DFT results

Formula & System & Theory & Remark & Result \\
\hline
Cu impurity at the bcc Mo Σ9 (221)[1$\bar{1}$0] symmetric tilt GB & substituting for Mo, 3.36 solute atoms per nm² & PBEsol + Landauer transport & the same calculation in r2SCAN missed its lab check on pure metals' clean boundaries; may not be converged & solute contribution to the specific grain boundary resistance 0.093 fΩ m²; specific resistance 0.939 fΩ m²; 1 − T̄ (T̄ = mean electron transmission probability) 53.7 %; area-normalized Landauer conductance 0.5723 ×10¹⁵ S/m² \\
Ni substituting for Al at the Σ3 (111)[1$\bar{1}$0] symmetric tilt grain boundary in CsCl-type RuAl & 6.49 solute atoms per nm² & PBEsol + Landauer transport & the same calculation in r2SCAN missed its lab check on pure metals' clean boundaries; the functionals differ widely on the added resistance; the functionals differ on the solute's moment; may not be converged; its magnetic state is unsure & solute contribution to the specific grain boundary resistance 0.26 fΩ m²; specific resistance 1.76 fΩ m²; 1 − T̄ (T̄ = mean electron transmission probability) 70.9 %; area-normalized Landauer conductance 0.4034 ×10¹⁵ S/m² \\
O-containing (101) twin boundary of NiSi (structure type MnP, O in interstitial positions) & 0.99 solute atoms per nm² & LAK + Landauer transport & the same calculation in r2SCAN missed its lab check on pure metals' clean boundaries; a lower structure may exist; may not be converged & solute contribution to the specific grain boundary resistance 0.67 fΩ m²; specific resistance 2.42 fΩ m² \\
Ag-doped (20$\bar{2}$1)[1$\bar{2}$10] symmetric tilt grain boundary in hcp Ru & substituting for Ru, 4.18 solute atoms per nm² & PBEsol + Landauer transport & the same calculation in r2SCAN missed its lab check on pure metals' clean boundaries; may not be converged & solute contribution to the specific grain boundary resistance 0.236 fΩ m²; specific resistance 0.708 fΩ m²; 1 − T̄ (T̄ = mean electron transmission probability) 51.4 %; area-normalized Landauer conductance 0.7265 ×10¹⁵ S/m² \\
Mo on the Sc site at the Σ11 (113)[1$\bar{1}$0] symmetric tilt GB in L1_2 Al$_{3}$Sc & 1.81 solute atoms per nm² & PBEsol + Landauer transport & the same calculation in r2SCAN missed its lab check on pure metals' clean boundaries; may not be converged & solute contribution to the specific grain boundary resistance -0.1 fΩ m²; specific resistance 1.61 fΩ m²; 1 − T̄ (T̄ = mean electron transmission probability) 48.1 %; area-normalized Landauer conductance 0.2983 ×10¹⁵ S/m² \\
Mn substituting for Si at the Σ3 (112)[1-10] symmetric tilt grain boundary in fluorite CoSi2 & 0.96 solute atoms per nm² & r²SCAN + Landauer transport & this method missed its lab check on pure metals' clean boundaries; what a magnetic solute adds depends strongly on the functional; may not be converged & solute contribution to the specific grain boundary resistance 0.090 fΩ m²; specific resistance 1.80 fΩ m²; 1 − T̄ (T̄ = mean electron transmission probability) 59.4 %; area-normalized Landauer conductance 0.3297 ×10¹⁵ S/m² \\
W in fcc Ir (at the Σ3 (112)[1$\bar{1}$0] STGB) & substituting for Ir, 5.52 solute atoms per nm² & r²SCAN + Landauer transport & this method missed its lab check on pure metals' clean boundaries; the solute hardly binds there; the solute's site lies off the boundary plane; may not be converged & solute contribution to the specific grain boundary resistance 0.229 fΩ m²; specific resistance 0.804 fΩ m²; 1 − T̄ (T̄ = mean electron transmission probability) 61.6 %; area-normalized Landauer conductance 0.7667 ×10¹⁵ S/m² \\
θ-CuAl$_{2}$ (211) twin boundary with W replacing Cu & 1.36 solute atoms per nm² & PBEsol + Landauer transport & the same calculation in r2SCAN missed its lab check on pure metals' clean boundaries; may include another fault beside the boundary; may not be converged & solute contribution to the specific grain boundary resistance 0.138 fΩ m²; specific resistance 1.00 fΩ m²; 1 − T̄ (T̄ = mean electron transmission probability) 49.8 %; area-normalized Landauer conductance 0.4958 ×10¹⁵ S/m² \\
B at the Σ13 (510)[001] symmetric tilt grain boundary in bcc W & interstitial, 3.91 solute atoms per nm² & LAK + Landauer transport & the same calculation in r2SCAN missed its lab check on pure metals' clean boundaries; may not be converged & solute contribution to the specific grain boundary resistance 0.159 fΩ m²; specific resistance 1.02 fΩ m²; 1 − T̄ (T̄ = mean electron transmission probability) 44.1 %; area-normalized Landauer conductance 0.4342 ×10¹⁵ S/m² \\
Cu-substituted Σ5 (210)[001] STGB (Al site) of CsCl-type NiAl & 5.45 solute atoms per nm² & LAK + Landauer transport & the same calculation in r2SCAN missed its lab check on pure metals' clean boundaries; may not be converged & solute contribution to the specific grain boundary resistance 0.159 fΩ m²; specific resistance 1.01 fΩ m²; 1 − T̄ (T̄ = mean electron transmission probability) 50.6 %; area-normalized Landauer conductance 0.5010 ×10¹⁵ S/m² \\
N at the Σ11 (332)[1$\bar{1}$0] symmetric tilt grain boundary in fcc Cu & interstitial, 3.34 solute atoms per nm² & PBEsol + Landauer transport & the same calculation in r2SCAN missed its lab check on pure metals' clean boundaries; may not be converged & solute contribution to the specific grain boundary resistance 0.288 fΩ m²; specific resistance 0.469 fΩ m²; 1 − T̄ (T̄ = mean electron transmission probability) 34.5 %; area-normalized Landauer conductance 0.7353 ×10¹⁵ S/m² \\
Sn at the Σ5(001) twist GB in fcc Rh & substituting for Rh, 1.38 solute atoms per nm² & r²SCAN + Landauer transport & this method missed its lab check on pure metals' clean boundaries; may not be converged & solute contribution to the specific grain boundary resistance 0.075 fΩ m²; specific resistance 0.473 fΩ m²; 1 − T̄ (T̄ = mean electron transmission probability) 53.0 %; area-normalized Landauer conductance 1.120 ×10¹⁵ S/m² \\
F at the Σ3(111)[1$\bar{1}$0] coherent twin boundary in fcc Al & substituting for Al, 2.89 solute atoms per nm² & LAK + Landauer transport & the same calculation in r2SCAN missed its lab check on pure metals' clean boundaries; the solute hardly binds there; the solute's site lies off the boundary plane; may not be converged & solute contribution to the specific grain boundary resistance 0.209 fΩ m²; specific resistance 0.344 fΩ m²; 1 − T̄ (T̄ = mean electron transmission probability) 32.0 %; area-normalized Landauer conductance 0.9327 ×10¹⁵ S/m² \\
Mn on Ti sites of the (113) twin boundary in the C54 polymorph of TiSi$_{2}$ & 2.79 solute atoms per nm², with a the shortest axis and c the longest & LDA + Landauer transport & the same calculation in r2SCAN missed its lab check on pure metals' clean boundaries; what a magnetic solute adds depends strongly on the functional; the functionals differ on the solute's moment; may not be converged; its magnetic state is unsure & solute contribution to the specific grain boundary resistance 0.46 fΩ m²; specific resistance 2.12 fΩ m²; 1 − T̄ (T̄ = mean electron transmission probability) 56.0 %; area-normalized Landauer conductance 0.2637 ×10¹⁵ S/m² \\